crystal & space group & case & functional & result \\
\hline
MoNiIrSi2 & #26 & - & r2SCAN & net magnetic moment μ 0.00 μB/atom \\
Mg3IrO6 & #206 & - & r2SCAN & energy above the convex hull of competing phases 40 meV/atom \\
Au4MoTe4 & P1 & - & r²SCAN+rVV10 & net magnetic moment μ 0.00 μB/atom \\
CeClF & P42/mmc & - & r²SCAN+U & calculated band-gap energy 0.00 eV \\
LaYMgO4 & #57 & - & r2SCAN & net magnetic moment μ 0.00 μB/atom \\
Li2AgF6 & #2 & - & r2SCAN & V/N 12.7 Å^3/atom \\
ScVMoO7 & P-1 & - & r²SCAN+rVV10 & volumetric mass density 3.42 g/cc; crystal binding energy relative to isolated atoms 6.23 eV/atom \\
Sr2ZrSe4 & #14 & - & r2SCAN & formation energy from the elements -1.96 eV/atom \\
GaAlB2O6 & #15 & - & r2SCAN & net magnetic moment μ 0.00 μB/atom \\
Ba2Fe3IrAs4 & C222 & - & PBEsol & V/N 19.4 Å^3/atom \\
Sr4Y2(Se2)(P2Se6)Se4 & #1 & - & r2SCAN & volumetric mass density 4.17 g/cc; energy above the convex hull of competing phases 45 meV/atom; crystal binding energy relative to isolated atoms 4.18 eV/atom \\
Ta2MoN5 & C2 & - & r2SCAN & V/N 12.5 Å^3/atom \\
Y6Fe2Ga & Immm & - & r2SCAN & G-modulus 29 GPa; elastic modulus 75 GPa \\
LaSbTe3 & #129 & - & r²SCAN+rVV10 & net magnetic moment μ 0.00 μB/atom \\
VPdGe2 & #11 & double counting: fixed, bands: pbesol, kelvin: 600 & PBEsol+DMFT at 600 K with a fixed double counting & magnetic-ion contribution to the states at the poorer edge of the DMFT gap (0 if there is no gap or a wide band sets it) 0.00 % \\
ZnFeInO4 & #91 & - & r²SCAN+U & V/N 11.7 Å^3/atom \\
In2WO3 & P-1 & - & HSE06 & calculated band-gap energy 0.00 eV \\
TaNb4Fe4As4 & #87 & - & r2SCAN & volumetric mass density 9.22 g/cc; energy above the convex hull of competing phases 87 meV/atom; crystal binding energy relative to isolated atoms 5.33 eV/atom; DOS at the Fermi level 0.46 per eV per atom \\
Zn3HfO5 & #63 & - & the learned potential PET-MAD, at its own relaxed structure and not DFT's & mean atomic volume of the MLFF-optimized structure 10.21 Å^3/atom; ML-potential energy of formation for structures optimised with the same potential -2.218 eV/atom; energy relative to competing phases from a machine-learning potential at its own optimized geometries 159 meV/atom \\
TlFeO(CO3) & #62 & - & r²SCAN+U & formation energy from the elements -1.47 eV/atom \\
La2AlWN5 & I4mm & - & r2SCAN & V/N 14.2 Å^3/atom \\
Y5Ni2 & #15 & - & r2SCAN & G-modulus 18 GPa; elastic modulus 48 GPa \\
BePtSe3 & #156 & - & r²SCAN+rVV10 & formation energy from the elements -0.60 eV/atom \\
MgScZrN3 & #156 & - & r2SCAN & volumetric mass density 4.87 g/cc; energy above the convex hull of competing phases 27 meV/atom; crystal binding energy relative to isolated atoms 6.07 eV/atom \\